Calculated properties

r2SCAN+rVV10 predicts that tetragonal (P42/nmc) Hf0.5Zr0.5O2 with Ba on 6.25% of the cation sites and compensating vacancies on 3.12% of the O sites (clamped to the polar phase's (001) plane at +2% biaxial strain, in its own lowest orientation, one quasi-random Hf15Zr15Ba2O62 cell) (remark: the tetragonal cell is distorted, and is tetragonal only on average) has a mean bond length around O of 2.141 Å.